compound	symmetry	functional	remark	vL (polycrystal) [km s⁻¹]	polycrystalline transverse sound velocity [km s⁻¹]	θD from the mean sound velocity [K]
Cd6Se3STe2	C2	PBEsol	-	3.504	1.631	177.2
B2 Mn2 Pt1	Cmmm	PBEsol	doubtful: it relaxed to a cell whose proportions differ from the given one's by over 8%	5.870	2.973	466.2